Within r2SCAN, LiPt4PdSb (space group P4/mmm) is found to have a density of states within about 0.2 eV of the Fermi level of 0.561 states/eV per atom.

Cu2SiTe4 (space group I-42m) was studied in r2SCAN, where its formation energy equals -0.1 eV/atom.